Calculated properties

* fluorinated (-111)-oriented slab of monoclinic HfO2 with 18.3 × 10¹⁴ fluorine atoms per cm², ligand transfer F* + BCl3 → Cl* + BFCl2, which hands Cl to a top Hf atom (originally bonded to 5 F and 3 O; already with 2 Cl in place of as many F; already 2.8 Å from its original site), 1.31 nm² supercell: rev-vdW-DF2//r²SCAN+rVV10 (remark: r2SCAN+rVV10 missed its lab check on barriers; a higher saddle may lie on the way; other bonds change too; the starting surface has a lower form; the surface is metastable, as it has a lower form) activation barrier (from the adsorbed state) 0.14 eV, overall barrier (largest rise from any state to a later one, desorption included) 0.85 eV
* hafnon (hafnium silicate), oxygen vacancy next to antisite silicon on the hafnium sublattice, charge +2, Cs symmetry, local vibrational mode: the 5th highest of 5, mostly of atoms other than the defect's Si, in a phonon gap: DFT (r2SCAN) (remark: may lie within the host's longitudinal optical band) share of the mode's kinetic energy (on an O 1.89 Å from the defect's Si, the 3rd highest in share of 3 such) 0.03
* aqueous complex formation ([Mg(H2O)6]^2+ + SO4^2- = [Mg(SO4)(H2O)5] + H2O), ligand, in any protonation state: sulfate: PBE0-D3(BJ)/SMD//B3LYP-D4 with no outer waters (remark: the same calculation in ωB97M-V/SMD missed its lab check; the method's mean absolute error on like measurements is 8.8 log units) log10 of the binding constant at 25 °C 9.3
* low-density non-crystalline InGaZnO4 (mass density 5.24 g/cm³), In atom (neighbours O at 2.10, 2.11, 2.16 and 2.17 Å; nearest metal In at 3.15 Å; 1.96 Å from the defect) with the most spin in its sphere at an O vacancy (charge +1; the missing O was bonded to 2 In and 1 Ga; nearest metals In at 1.9 Å, In at 2.0 Å, Ga at 2.1 Å, Ga at 2.9 Å and In at 3.5 Å): LAK on r²SCAN geometries (remark: a learned potential made the glass; this form is never the stable one in HSE06) net s spin on the atom (in its PAW sphere) 0.084 electrons, net p spin on the atom (in its PAW sphere) 0.055 electrons, net d spin on the atom (in its PAW sphere) 0.011 electrons